DFT results

| Formula | Space group | Case | Method | Remark | Result |
|---|---|---|---|---|---|
| monoclinic Zr3HfS6Se2 | P2/m | substitutional Te impurity at the Se site, doped with 25% tellurium | HISS+SOC | - | theoretical largest energy gap near the Fermi level 0.959 eV; theoretical E_gap (HOMO-LUMO) 0.959 eV |
| tetragonal NiCaPN | P4/nmm | (100) slab, film 9.0 angstroms in thickness | hybrid DFT (HSE06) | doubtful: it includes the strain energy of another functional's geometry | surface energy γ 1.29 J m⁻² |
| anti-K2NiF4-type K4OBr2 | - | - | r2SCAN+D4 | - | formation enthalpy -1.72 eV per atom |
| tetragonal AuPdPtTi | I-4m2 | (100) slab, film 5.9 angstroms in thickness | hybrid DFT (HSE06) | - | workfunction 4.70 eV |